* Al$_2$B$_2$Co$_3$ in Cmmm: GGA-PBEsol average DOS within approximately ±0.2 eV of the Fermi level 0.645 states/eV per atom, shear modulus (VRH average) 98.64 GPa, VRH Young's modulus 254.8 GPa, Poisson's ratio ν$_H$ in the Hill approximation 0.292, isotropic aggregate V$_P$ 7.316 km/s, polycrystalline transverse sound velocity 3.966 km/s